Relaxed structures from a DFT study of Ag at the coincidence interface of Mo(110) with two sheets of graphene

They can include metastable forms and reference structures, such as a clean host or a free molecule. Learned potentials proposed many of the starting structures, and made any amorphous part.

A periodic cell (1 Ag and 127 Mo atoms), relaxed in r2SCAN+rVV10:
128
Lattice="12.5754 0 0 0 12.5754 0 0 0 12.5754" pbc="T T T"
Ag 0 0.001 0
Mo 3.107 0.001 0
Mo 6.287 0.001 0
Mo 9.467 0 -0.001
Mo 0 3.109 -0.001
Mo 6.287 3.144 -0.001
Mo 9.426 3.149 0
Mo 0 6.288 0
Mo 3.144 6.288 -0.001
Mo 6.287 6.288 0
Mo 9.431 6.288 0
Mo 3.148 9.428 -0.001
Mo 6.288 9.433 0
Mo 9.426 9.427 0.001
Mo -0.001 9.468 0
Mo 1.605 1.607 1.605
Mo 4.719 1.572 1.57
Mo 7.854 1.571 1.571
Mo 10.969 1.608 1.605
Mo 1.571 4.721 1.57
Mo 4.714 4.716 1.571
Mo 7.861 4.715 1.57
Mo 11.005 4.721 1.57
Mo 1.57 7.855 1.57
Mo 4.714 7.861 1.571
Mo 7.861 7.861 1.57
Mo 11.004 7.855 1.571
Mo 1.607 10.97 1.605
Mo 4.72 11.006 1.569
Mo 7.854 11.005 1.57
Mo 10.968 10.968 1.607
Mo -0.001 0.001 3.106
Mo 3.149 0 3.149
Mo 6.287 0 3.142
Mo 9.426 0.001 3.149
Mo 0.001 3.15 3.148
Mo 3.149 3.149 3.148
Mo 6.288 3.144 3.143
Mo 9.426 3.15 3.15
Mo 0 6.288 3.143
Mo 3.144 6.288 3.143
Mo 6.287 6.288 3.148
Mo 9.432 6.288 3.144
Mo 0 9.428 3.148
Mo 3.149 9.427 3.148
Mo 6.287 9.432 3.143
Mo 9.427 9.428 3.149
Mo 1.57 1.572 4.719
Mo 4.714 1.572 4.714
Mo 7.861 1.571 4.714
Mo 11.005 1.571 4.72
Mo 1.571 4.716 4.714
Mo 4.716 4.718 4.716
Mo 7.859 4.717 4.716
Mo 11.004 4.715 4.714
Mo 1.571 7.862 4.714
Mo 4.716 7.86 4.716
Mo 7.859 7.86 4.716
Mo 11.005 7.861 4.714
Mo 1.57 11.005 4.72
Mo 4.714 11.005 4.714
Mo 7.86 11.005 4.714
Mo 11.005 11.005 4.721
Mo 0 0.001 6.287
Mo 3.142 0.001 6.288
Mo 6.287 0 6.287
Mo 9.433 0.001 6.287
Mo 0 3.144 6.287
Mo 3.143 3.144 6.287
Mo 9.431 3.144 6.288
Mo 6.287 3.15 6.287
Mo 0 6.288 6.287
Mo 3.149 6.288 6.287
Mo 6.287 6.288 6.287
Mo 9.426 6.288 6.288
Mo 0 9.433 6.287
Mo 3.143 9.432 6.287
Mo 6.288 9.426 6.287
Mo 9.431 9.432 6.287
Mo 1.57 1.571 7.854
Mo 4.714 1.571 7.86
Mo 7.861 1.571 7.861
Mo 11.005 1.571 7.854
Mo 1.57 4.716 7.861
Mo 4.716 4.717 7.859
Mo 7.859 4.716 7.858
Mo 11.004 4.715 7.861
Mo 1.57 7.861 7.861
Mo 4.716 7.86 7.859
Mo 7.859 7.859 7.859
Mo 11.004 7.861 7.861
Mo 1.57 11.005 7.855
Mo 4.714 11.005 7.86
Mo 7.86 11.005 7.86
Mo 11.005 11.005 7.855
Mo 3.149 0.001 9.426
Mo 6.287 0.001 9.433
Mo 9.425 0.001 9.426
Mo -0.001 3.149 9.427
Mo 3.148 3.149 9.426
Mo 6.287 3.144 9.432
Mo 9.426 3.149 9.426
Mo -0.001 6.288 9.432
Mo 3.143 6.288 9.431
Mo 6.288 6.288 9.427
Mo 9.431 6.288 9.432
Mo -0.001 9.427 9.427
Mo 3.148 9.426 9.425
Mo 6.287 9.432 9.432
Mo 9.425 9.427 9.426
Mo 0 0.001 9.469
Mo 1.607 1.608 10.968
Mo 4.72 1.571 11.004
Mo 7.855 1.57 11.005
Mo 10.968 1.606 10.969
Mo 1.571 4.721 11.004
Mo 4.714 4.715 11.004
Mo 7.86 4.715 11.003
Mo 11.004 4.721 11.004
Mo 1.57 7.855 11.005
Mo 4.714 7.861 11.004
Mo 7.86 7.861 11.004
Mo 11.004 7.855 11.005
Mo 1.606 10.968 10.969
Mo 4.721 11.005 11.004
Mo 7.855 11.004 11.004
Mo 10.969 10.97 10.969
Mo 3.149 3.15 12.574

A periodic cell (1 Ag and 128 Mo atoms), relaxed in r2SCAN+rVV10:
129
Lattice="12.5754 0 0 0 12.5754 0 0 0 12.5754" pbc="T T T"
Mo 6.297 3.036 0.002
Mo 0.026 3.129 0.002
Mo 3.164 3.149 0.004
Mo 9.475 3.099 0.002
Mo 0.01 6.276 0.002
Mo 3.037 6.263 0.004
Mo 9.537 6.277 0.002
Mo 5.358 7.22 0.006
Mo 0.005 9.421 0.002
Mo 3.163 9.413 0.002
Mo 9.423 9.411 0.001
Mo 6.308 9.538 0
Mo 9.445 12.549 0.001
Mo 0.013 12.561 0.002
Mo 3.154 12.569 0.003
Mo 6.298 12.563 0.002
Mo 7.885 1.521 1.579
Mo 11.031 1.543 1.569
Mo 1.595 1.566 1.572
Mo 4.734 1.571 1.572
Mo 1.57 4.692 1.587
Mo 4.721 4.727 1.588
Mo 11.054 4.689 1.578
Mo 11.005 7.841 1.572
Mo 1.542 7.865 1.598
Mo 7.848 7.854 1.587
Mo 1.572 11.004 1.567
Mo 4.711 11.034 1.597
Mo 7.885 11.005 1.585
Mo 11.01 10.98 1.573
Mo 8.058 4.521 1.865
Mo 4.533 8.043 1.973
Mo 0.031 3.125 3.148
Mo 3.169 3.142 3.145
Mo 9.435 9.406 3.144
Mo 12.555 9.423 3.15
Mo 9.45 12.545 3.148
Mo 0.012 12.563 3.145
Mo 3.152 0.019 3.151
Mo 6.3 0.002 3.151
Mo 6.302 3.111 3.174
Mo 9.508 3.068 3.207
Mo 3.094 6.249 3.202
Mo -0.001 6.275 3.151
Mo 6.301 6.276 3.157
Mo 9.467 6.272 3.174
Mo 3.056 9.52 3.232
Mo 6.327 9.481 3.199
Mo 7.875 1.545 4.73
Mo 11.031 1.544 4.721
Mo 1.588 1.567 4.718
Mo 4.729 1.57 4.716
Mo 1.581 4.697 4.724
Mo 4.735 4.71 4.726
Mo 11.029 4.7 4.73
Mo 7.865 7.84 4.725
Mo 11.004 7.847 4.716
Mo 1.558 7.854 4.739
Mo 1.555 11.02 4.731
Mo 4.723 11.018 4.738
Mo 7.878 10.993 4.723
Mo 11.008 10.988 4.718
Mo 7.877 4.697 4.769
Mo 4.72 7.856 4.784
Mo 3.15 0.01 6.29
Mo 0.028 3.128 6.289
Mo 3.16 3.138 6.29
Mo 6.301 3.129 6.29
Mo 9.458 3.116 6.288
Mo 0.007 6.275 6.29
Mo 3.142 6.274 6.291
Mo 6.298 6.277 6.29
Mo 9.445 6.273 6.29
Mo 3.134 9.441 6.291
Mo 6.302 9.434 6.29
Mo 9.437 9.413 6.29
Mo 12.563 9.425 6.29
Mo 9.445 12.548 6.289
Mo 0.007 12.568 6.29
Mo 6.301 12.569 6.29
Mo 7.875 1.544 7.849
Mo 7.877 4.697 7.81
Mo 11.029 4.698 7.847
Mo 1.558 7.852 7.842
Mo 4.721 7.854 7.796
Mo 1.555 11.018 7.849
Mo 4.721 11.018 7.843
Mo 11.031 1.543 7.857
Mo 1.588 1.565 7.86
Mo 4.727 1.57 7.863
Mo 1.582 4.696 7.856
Mo 4.735 4.708 7.853
Mo 7.866 7.84 7.853
Mo 11.004 7.845 7.863
Mo 7.878 10.992 7.855
Mo 11.008 10.987 7.861
Mo 3.15 0.019 9.43
Mo 6.299 -0.001 9.428
Mo 0.03 3.125 9.43
Mo 3.167 3.141 9.436
Mo 6.3 3.107 9.405
Mo 9.507 3.065 9.37
Mo 3.092 6.249 9.38
Mo 6.299 6.271 9.424
Mo 9.465 6.273 9.404
Mo 12.573 6.275 9.428
Mo 9.434 9.406 9.435
Mo 12.556 9.423 9.429
Mo 3.056 9.518 9.352
Mo 6.325 9.48 9.379
Mo 9.45 12.543 9.43
Mo 0.012 12.563 9.434
Mo 4.534 8.039 10.611
Mo 8.058 4.513 10.71
Mo 7.884 1.52 11
Mo 11.031 1.542 11.008
Mo 1.595 1.564 11.006
Mo 4.733 1.569 11.007
Mo 1.569 4.69 10.994
Mo 4.718 4.727 10.992
Mo 11.054 4.689 10.999
Mo 11.004 7.839 11.007
Mo 1.542 7.865 10.984
Mo 7.847 7.855 10.99
Mo 1.571 11.002 11.015
Mo 4.707 11.033 10.982
Mo 7.884 11.005 10.993
Mo 11.009 10.979 11.007
Ag 6.979 5.594 12.572

A periodic cell (128 Mo atoms), relaxed in r2SCAN+rVV10:
128
Lattice="12.5754 0 0 0 12.5754 0 0 0 12.5754" pbc="T T T"
Mo 0.002 3.141 0.002
Mo 3.146 3.141 0.002
Mo 6.29 3.141 0.002
Mo 9.434 3.141 0.002
Mo 0.002 6.285 0.002
Mo 3.146 6.285 0.002
Mo 6.29 6.285 0.002
Mo 9.433 6.285 0.002
Mo 0.002 9.429 0.002
Mo 3.146 9.428 0.002
Mo 6.29 9.429 0.002
Mo 9.434 9.429 0.002
Mo 0.002 12.573 0.002
Mo 3.146 12.572 0.002
Mo 6.29 12.573 0.002
Mo 9.433 12.572 0.002
Mo 1.574 1.569 1.574
Mo 4.718 1.569 1.574
Mo 7.861 1.569 1.574
Mo 11.005 1.569 1.574
Mo 1.574 4.713 1.574
Mo 4.718 4.713 1.574
Mo 7.862 4.713 1.574
Mo 11.005 4.713 1.574
Mo 1.574 7.857 1.574
Mo 4.718 7.857 1.574
Mo 7.862 7.857 1.574
Mo 11.005 7.857 1.574
Mo 1.574 11.001 1.574
Mo 4.718 11.001 1.574
Mo 7.862 11.001 1.574
Mo 11.005 11 1.574
Mo 0.002 3.141 3.146
Mo 3.146 3.141 3.146
Mo 6.29 3.141 3.146
Mo 9.433 3.141 3.146
Mo 0.002 6.285 3.146
Mo 3.146 6.285 3.146
Mo 6.29 6.285 3.146
Mo 9.434 6.285 3.146
Mo 0.002 9.428 3.146
Mo 3.146 9.429 3.146
Mo 6.29 9.428 3.146
Mo 9.433 9.429 3.146
Mo 0.002 12.572 3.146
Mo 3.146 12.573 3.146
Mo 6.29 12.572 3.146
Mo 9.434 12.573 3.146
Mo 1.574 1.569 4.718
Mo 4.718 1.569 4.718
Mo 7.862 1.569 4.718
Mo 11.005 1.569 4.718
Mo 1.574 4.713 4.718
Mo 4.718 4.713 4.718
Mo 7.862 4.713 4.718
Mo 11.005 4.713 4.718
Mo 1.574 7.857 4.718
Mo 4.718 7.857 4.718
Mo 7.861 7.857 4.718
Mo 11.005 7.857 4.718
Mo 1.574 11 4.718
Mo 4.718 11.001 4.718
Mo 7.862 11 4.718
Mo 11.005 11.001 4.718
Mo 0.002 3.141 6.29
Mo 3.146 3.141 6.29
Mo 6.29 3.141 6.29
Mo 9.434 3.141 6.29
Mo 0.002 6.285 6.29
Mo 3.146 6.285 6.29
Mo 6.29 6.285 6.29
Mo 9.433 6.285 6.29
Mo 0.002 9.429 6.29
Mo 3.146 9.428 6.29
Mo 6.29 9.429 6.29
Mo 9.434 9.428 6.29
Mo 0.002 12.573 6.29
Mo 3.146 12.572 6.29
Mo 6.289 12.573 6.29
Mo 9.433 12.572 6.29
Mo 1.574 1.569 7.862
Mo 4.718 1.569 7.862
Mo 7.862 1.569 7.862
Mo 11.005 1.569 7.862
Mo 1.574 4.713 7.862
Mo 4.718 4.713 7.862
Mo 7.862 4.713 7.862
Mo 11.005 4.713 7.862
Mo 1.574 7.857 7.862
Mo 4.718 7.856 7.862
Mo 7.861 7.857 7.862
Mo 11.005 7.857 7.862
Mo 1.574 11.001 7.862
Mo 4.718 11 7.862
Mo 7.862 11.001 7.862
Mo 11.005 11.001 7.862
Mo 0.002 3.141 9.434
Mo 3.146 3.141 9.434
Mo 6.29 3.141 9.434
Mo 9.434 3.141 9.434
Mo 0.002 6.285 9.434
Mo 3.146 6.285 9.434
Mo 6.29 6.285 9.434
Mo 9.434 6.285 9.434
Mo 0.002 9.428 9.434
Mo 3.146 9.429 9.434
Mo 6.29 9.428 9.434
Mo 9.433 9.429 9.434
Mo 0.002 12.572 9.434
Mo 3.146 12.573 9.434
Mo 6.29 12.572 9.434
Mo 9.434 12.573 9.434
Mo 1.574 1.569 11.005
Mo 4.718 1.569 11.006
Mo 7.862 1.569 11.005
Mo 11.005 1.569 11.005
Mo 1.574 4.713 11.005
Mo 4.718 4.713 11.005
Mo 7.862 4.713 11.006
Mo 11.005 4.713 11.005
Mo 1.574 7.857 11.005
Mo 4.718 7.857 11.005
Mo 7.862 7.857 11.005
Mo 11.005 7.857 11.006
Mo 1.574 11 11.005
Mo 4.718 11.001 11.005
Mo 7.862 11 11.005
Mo 11.005 11.001 11.005

A periodic cell (1 Ag, 88 C and 95 Mo atoms), relaxed in r2SCAN+rVV10 with the first 60 atoms held:
184
Lattice="1.8149 10.2666 0 -9.9819 5.1333 0 1.5356 -0.8638 19.158" pbc="T T T"
C -5.473 10.73 13.515
C -4.086 11.024 13.556
C -4.894 8.398 13.664
C -3.52 8.694 13.7
C -5.863 9.403 13.68
C -3.122 10.023 13.72
C -6.438 11.729 13.681
C -6.036 13.057 13.738
C -4.665 13.352 13.743
C -3.699 12.345 13.768
C -5.284 7.086 13.942
C -6.088 4.4 14.004
C 2.191 6.304 14.019
C -2.564 7.698 13.98
C -7.204 9.109 14.049
C -6.99 14.052 14.034
C -4.173 2.376 14.132
C -4.732 4.732 14.127
C -8.411 5.111 14.133
C -7.046 5.419 14.098
C -4.325 6.07 14.054
C -2.96 6.374 14.087
C -6.639 6.76 14.107
C -1.772 10.313 14.091
C 1.794 4.966 14.169
C 1.209 7.289 14.19
C -7.604 7.77 14.231
C -1.184 7.99 14.183
C 1.611 8.627 14.218
C -0.783 9.33 14.216
C 0.599 0.989 14.321
C -1.795 1.696 14.327
C 0.995 2.318 14.279
C -3.769 3.719 14.279
C -2.386 4.034 14.284
C 0.403 4.657 14.289
C -1.989 5.363 14.285
C -0.193 6.996 14.263
C 0.618 9.624 14.3
C -1.373 11.651 14.26
C -0.797 0.695 14.408
C -1.396 3.029 14.396
C 0.005 3.324 14.389
C -0.593 5.658 14.356
Mo -6.158 7.075 16.447
Mo 1.085 1.962 16.542
Mo -7.962 4.524 16.469
Mo -5.227 4.489 16.457
Mo -2.489 4.467 16.54
Mo -3.43 7.044 16.461
Mo 2.043 7.047 16.482
Mo -0.707 7.073 16.534
Mo -7.042 9.609 16.457
Mo -4.327 9.641 16.536
Mo -1.64 9.649 16.503
Mo 1.114 9.608 16.546
Mo -5.235 12.199 16.531
Mo -2.529 12.222 16.48
Mo -1.604 1.899 16.568
Mo 0.206 4.518 16.552
Mo -0.409 2.797 1.739
Mo -9.485 5.364 1.733
Mo -6.78 5.373 1.73
Mo -4.054 5.37 1.741
Mo -7.671 7.929 1.728
Mo -4.963 7.936 1.731
Mo -2.225 7.925 1.748
Mo 0.494 7.935 1.734
Mo -8.585 10.502 1.736
Mo -5.868 10.501 1.728
Mo -3.143 10.493 1.736
Mo -0.424 10.503 1.747
Mo -6.769 13.066 1.729
Mo -4.05 13.067 1.735
Mo -3.14 2.802 1.756
Mo -1.321 5.364 1.753
Mo -7.675 4.087 3.95
Mo -6.77 9.218 3.95
Mo -4.947 11.788 3.949
Mo -1.312 1.516 3.965
Mo -4.957 4.099 3.957
Mo -2.225 4.088 3.972
Mo 0.497 4.077 3.96
Mo -5.853 6.647 3.969
Mo -8.594 6.66 3.973
Mo -3.145 6.653 3.963
Mo -0.418 6.651 3.974
Mo -4.039 9.219 3.951
Mo -1.317 9.213 3.967
Mo 1.394 9.218 3.956
Mo -7.688 11.788 3.958
Mo -2.225 11.791 3.963
Mo -3.16 2.789 6.149
Mo -5.866 10.505 6.128
Mo -6.769 13.078 6.149
Mo 0.506 0.228 6.181
Mo -0.443 2.815 6.244
Mo -6.773 5.375 6.173
Mo -4.016 5.355 6.238
Mo -1.31 5.407 6.169
Mo 1.385 5.358 6.179
Mo -7.684 7.921 6.172
Mo -4.952 7.934 6.152
Mo -2.23 7.932 6.214
Mo 0.496 7.953 6.221
Mo -3.111 10.504 6.171
Mo -0.389 10.507 6.204
Mo -4.033 13.095 6.168
Mo -1.286 1.424 8.301
Mo -7.699 4.119 8.328
Mo -5.87 6.655 8.341
Mo -6.75 9.206 8.303
Mo -4.061 9.296 8.299
Mo -7.658 11.769 8.311
Mo -4.949 11.826 8.28
Mo -5.029 4.098 8.372
Ag -2.215 4.071 8.414
Mo 0.6 4.083 8.387
Mo -0.427 6.617 8.401
Mo -8.605 6.668 8.389
Mo -3.147 6.775 8.419
Mo -1.337 9.231 8.384
Mo 1.379 9.153 8.39
Mo -2.202 11.799 8.363
C -6.541 10.375 10.45
C -5.136 10.669 10.409
C -5.945 8.041 10.484
C -4.545 8.333 10.531
C -4.144 9.662 10.533
C -2.758 9.983 10.535
C -4.736 12.004 10.506
C -7.135 12.713 10.549
C -5.737 13.006 10.474
C -7.154 4.075 10.598
C 1.066 5.928 10.623
C -6.345 6.704 10.603
C -6.942 9.046 10.561
C -7.532 11.382 10.565
C -3.341 12.318 10.609
C -5.751 4.368 10.678
C -8.142 5.07 10.746
C -5.351 5.706 10.69
C -7.744 6.41 10.725
C 0.103 6.941 10.737
C -3.575 7.321 10.732
C -2.208 7.627 10.73
C -8.334 8.735 10.71
C -1.795 8.971 10.677
C -2.354 11.327 10.711
C -4.759 3.385 10.813
C 0.662 4.592 10.823
C 0.516 8.282 10.782
C 1.88 8.591 10.777
C -0.441 9.304 10.845
C 1.257 2.267 10.896
C -3.97 5.997 10.882
C -1.254 6.609 10.887
C 2.283 9.911 10.953
C -0.05 10.617 11.13
C -1.017 11.626 11.095
C -0.491 0.641 11.207
C -0.093 1.975 11.237
C -3.419 3.68 11.21
C -0.676 4.305 11.22
C -3.022 5.011 11.223
C -1.647 5.31 11.226
C -2.452 2.679 11.35
C -1.064 2.978 11.391
Mo -6.159 3.219 18.647
Mo -7.049 5.779 18.641
Mo -4.327 5.792 18.637
Mo -5.224 8.352 18.642
Mo -6.139 10.931 18.65
Mo 0.214 0.65 18.71
Mo -3.444 3.212 18.683
Mo -0.698 3.218 18.719
Mo 2.049 3.227 18.674
Mo -1.607 5.785 18.702
Mo 1.135 5.792 18.675
Mo -2.509 8.338 18.674
Mo 0.207 8.346 18.678
Mo 2.923 8.356 18.675
Mo -3.434 10.904 18.662
Mo -0.721 10.905 18.686

A periodic cell (1 Ag, 88 C and 95 Mo atoms), relaxed in r2SCAN+rVV10 with the first 60 atoms held:
184
Lattice="1.8149 10.2666 0 -9.9819 5.1333 0 1.5356 -0.8638 19.158" pbc="T T T"
C -5.473 10.73 13.515
C -4.086 11.024 13.556
C -4.894 8.398 13.664
C -3.52 8.694 13.7
C -5.863 9.403 13.68
C -3.122 10.023 13.72
C -6.438 11.729 13.681
C -6.036 13.057 13.738
C -4.665 13.352 13.743
C -3.699 12.345 13.768
C -5.284 7.086 13.942
C -6.088 4.4 14.004
C 2.191 6.304 14.019
C -2.564 7.698 13.98
C -7.204 9.109 14.049
C -6.99 14.052 14.034
C -4.173 2.376 14.132
C -4.732 4.732 14.127
C -8.411 5.111 14.133
C -7.046 5.419 14.098
C -4.325 6.07 14.054
C -2.96 6.374 14.087
C -6.639 6.76 14.107
C -1.772 10.313 14.091
C 1.794 4.966 14.169
C 1.209 7.289 14.19
C -7.604 7.77 14.231
C -1.184 7.99 14.183
C 1.611 8.627 14.218
C -0.783 9.33 14.216
C 0.599 0.989 14.321
C -1.795 1.696 14.327
C 0.995 2.318 14.279
C -3.769 3.719 14.279
C -2.386 4.034 14.284
C 0.403 4.657 14.289
C -1.989 5.363 14.285
C -0.193 6.996 14.263
C 0.618 9.624 14.3
C -1.373 11.651 14.26
C -0.797 0.695 14.408
C -1.396 3.029 14.396
C 0.005 3.324 14.389
C -0.593 5.658 14.356
Mo -6.158 7.075 16.447
Mo 1.085 1.962 16.542
Mo -7.962 4.524 16.469
Mo -5.227 4.489 16.457
Mo -2.489 4.467 16.54
Mo -3.43 7.044 16.461
Mo 2.043 7.047 16.482
Mo -0.707 7.073 16.534
Mo -7.042 9.609 16.457
Mo -4.327 9.641 16.536
Mo -1.64 9.649 16.503
Mo 1.114 9.608 16.546
Mo -5.235 12.199 16.531
Mo -2.529 12.222 16.48
Mo -1.604 1.899 16.568
Mo 0.206 4.518 16.552
Mo -3.144 2.802 1.749
Mo -0.413 2.797 1.748
Mo -9.491 5.366 1.738
Mo -6.775 5.373 1.73
Mo -4.06 5.373 1.738
Mo -1.315 5.364 1.748
Mo -7.68 7.935 1.727
Mo -4.963 7.94 1.731
Mo -2.23 7.927 1.738
Mo 0.489 7.939 1.745
Mo -8.581 10.505 1.731
Mo -5.867 10.501 1.729
Mo -3.139 10.497 1.743
Mo -6.77 13.071 1.73
Mo -4.058 13.071 1.738
Mo -0.418 10.503 1.754
Mo -5.867 6.659 3.949
Mo -4.956 11.791 3.947
Mo -1.324 1.519 3.975
Mo -7.689 4.099 3.972
Mo -4.945 4.085 3.97
Mo -2.237 4.092 3.964
Mo 0.487 4.083 3.965
Mo -8.584 6.646 3.961
Mo -3.131 6.656 3.958
Mo -0.416 6.657 3.971
Mo -6.781 9.221 3.954
Mo -4.035 9.22 3.954
Mo -1.315 9.22 3.973
Mo 1.406 9.221 3.964
Mo -7.685 11.789 3.956
Mo -2.233 11.797 3.961
Mo -4.955 7.936 6.144
Mo -5.857 10.51 6.129
Mo -3.1 2.798 6.235
Mo -0.388 2.832 6.165
Mo -6.766 5.374 6.173
Mo -4.056 5.384 6.172
Mo -1.341 5.371 6.214
Mo 1.376 5.379 6.19
Mo -7.689 7.923 6.179
Mo -2.227 7.923 6.213
Mo 0.498 7.945 6.226
Mo -3.123 10.522 6.164
Mo -0.421 10.474 6.165
Mo -6.771 13.08 6.156
Mo -4.038 13.095 6.163
Mo 0.464 0.259 6.253
Mo -2.262 4.18 8.314
Mo -5.839 6.642 8.318
Mo -6.765 9.204 8.295
Mo -4.062 9.252 8.293
Mo -7.652 11.727 8.323
Mo -4.967 11.826 8.289
Ag -1.314 1.533 8.423
Mo -7.671 4.107 8.352
Mo -4.926 4.085 8.361
Mo 0.475 4.088 8.393
Mo -0.403 6.645 8.405
Mo -8.486 6.655 8.397
Mo -3.122 6.724 8.378
Mo 1.413 9.097 8.427
Mo -1.316 9.264 8.385
Mo -2.315 11.79 8.353
C -6.516 10.393 10.428
C -5.11 10.687 10.431
C -5.916 8.057 10.471
C -4.515 8.353 10.513
C -6.915 9.058 10.537
C -4.116 9.682 10.526
C -2.726 10.001 10.547
C -4.709 12.016 10.529
C -5.708 13.022 10.493
C -7.126 4.092 10.605
C 1.1 5.945 10.613
C -6.316 6.722 10.597
C -7.502 11.401 10.577
C -3.313 12.326 10.627
C -7.104 12.733 10.575
C -5.723 4.386 10.665
C -8.115 5.091 10.75
C -5.323 5.726 10.674
C -7.716 6.427 10.731
C 0.139 6.961 10.723
C -3.54 7.341 10.702
C -2.173 7.648 10.717
C -8.305 8.744 10.688
C -1.761 8.991 10.695
C -2.321 11.339 10.743
C -4.737 3.397 10.798
C 0.697 4.604 10.789
C -3.941 6.019 10.836
C -1.217 6.627 10.838
C 0.55 8.303 10.796
C 1.913 8.61 10.804
C 1.28 2.279 10.896
C -0.408 9.321 10.9
C 2.31 9.933 10.977
C -3.383 3.688 11.137
C -0.646 4.306 11.141
C -2.984 5.019 11.108
C -1.613 5.314 11.114
C -0.023 10.622 11.239
C -0.991 11.627 11.175
C -0.458 0.651 11.292
C -0.061 1.984 11.28
C -2.422 2.687 11.348
C -1.034 2.987 11.38
Mo -6.164 3.218 18.648
Mo -7.048 5.782 18.643
Mo -4.333 5.791 18.637
Mo -5.22 8.356 18.639
Mo 0.214 0.65 18.708
Mo -3.444 3.214 18.68
Mo -0.697 3.219 18.722
Mo 2.049 3.227 18.671
Mo -1.607 5.786 18.704
Mo 1.137 5.794 18.671
Mo -2.512 8.34 18.669
Mo 0.207 8.347 18.682
Mo 2.924 8.358 18.674
Mo -6.143 10.933 18.655
Mo -3.432 10.908 18.664
Mo -0.72 10.905 18.69
